{"compound": "cobalt gallium boride Co6GaB2", "space_group": "#71", "system": "H_i center", "method": "r²SCAN", "binding energy of one added H atom [eV]": -0.03, "volume that one added H atom takes up [Å³]": 1.8, "change of the cell's net moment with one H atom added [μB]": -0.35, "net moment lost on adding one H atom [μB]": 0.35}
{"compound": "niobium bismuth telluride Nb6BiTe", "space_group": "#129", "system": "H_i center", "method": "r²SCAN", "remark": "in a cell of 32 atoms", "binding energy of one added H atom [eV]": 0.54, "volume that one added H atom takes up [Å³]": 3.1}
{"compound": "Ti2Ge3As", "space_group": "Cmcm", "system": "interstitial H", "method": "r²SCAN", "remark": "in a cell of 24 atoms", "binding energy of one added H atom [eV]": -0.63, "volume that one added H atom takes up [Å³]": 3.8}
{"compound": "intermetallic Ir2Zn11", "space_group": "#217", "system": "H_i center", "method": "r²SCAN", "binding energy of one added H atom [eV]": -0.19, "volume that one added H atom takes up [Å³]": 2.4, "change of the cell's net moment with one H atom added [μB]": 0.00}
{"compound": "half-Heusler HfCoSb", "space_group": "#216", "system": "H_i center", "method": "r²SCAN", "binding energy of one added H atom [eV]": -1.32, "volume that one added H atom takes up [Å³]": 3.2, "change of the cell's net moment with one H atom added [μB]": 0.00}
{"compound": "palladium platinum arsenide Pd3PtAs8", "space_group": "#14", "system": "H_i center", "method": "r2SCAN+rVV10", "binding energy of one added H atom [eV]": -0.98, "volume that one added H atom takes up [Å³]": 8.1, "change of the cell's net moment with one H atom added [μB]": 0.00}
{"compound": "titanium niobium boride TiNb2B6", "space_group": "#166", "system": "H_i center", "method": "r²SCAN", "binding energy of one added H atom [eV]": -2.23, "volume that one added H atom takes up [Å³]": 2.6, "change of the cell's net moment with one H atom added [μB]": 0.00}
{"compound": "Sc3SbTe3", "space_group": "#10", "system": "H_i center", "method": "r2SCAN+rVV10", "binding energy of one added H atom [eV]": -0.50, "volume that one added H atom takes up [Å³]": 7.1, "change of the cell's net moment with one H atom added [μB]": 0.00}
{"compound": "intermetallic Pt3PbSn5", "space_group": "#44", "system": "H_i center", "method": "r²SCAN", "binding energy of one added H atom [eV]": -0.79, "volume that one added H atom takes up [Å³]": 9.3, "change of the cell's net moment with one H atom added [μB]": 0.00}
{"compound": "intermetallic WZnAl2", "space_group": "#139", "system": "H_i center", "method": "r²SCAN", "binding energy of one added H atom [eV]": -0.76, "volume that one added H atom takes up [Å³]": 2.8, "change of the cell's net moment with one H atom added [μB]": 0.00}
{"compound": "Ti4Co9Al3", "space_group": "P4/mmm", "system": "interstitial H", "method": "r²SCAN", "binding energy of one added H atom [eV]": 0.06, "volume that one added H atom takes up [Å³]": 2.2, "change of the cell's net moment with one H atom added [μB]": -0.38, "net moment lost on adding one H atom [μB]": 0.38}
{"compound": "calcite-type InBO3", "space_group": "R-3c", "system": "interstitial H", "method": "r²SCAN", "remark": "may include the filling of a band", "binding energy of one added H atom [eV]": -2.31}
{"compound": "ordered In0.2Al0.8N", "space_group": "#82", "system": "H_i center", "method": "r²SCAN", "remark": "may include the filling of a band", "binding energy of one added H atom [eV]": -2.64}
{"compound": "intermetallic TaFeCo", "space_group": "#74", "system": "H_i center", "method": "r²SCAN", "binding energy of one added H atom [eV]": -0.10, "volume that one added H atom takes up [Å³]": 5.3, "change of the cell's net moment with one H atom added [μB]": 5.14, "net moment lost on adding one H atom [μB]": -5.14}
{"compound": "intermetallic Y6ScMg22", "space_group": "#160", "system": "H_i center", "method": "r²SCAN", "binding energy of one added H atom [eV]": 1.20, "volume that one added H atom takes up [Å³]": -0.6, "change of the cell's net moment with one H atom added [μB]": 1.49}
{"compound": "Nd3Y3Mg23", "space_group": "R3m", "system": "interstitial H", "method": "r²SCAN", "remark": "4f moments left out", "binding energy of one added H atom [eV]": 0.82, "volume that one added H atom takes up [Å³]": 0.6, "change of the cell's net moment with one H atom added [μB]": 0.00}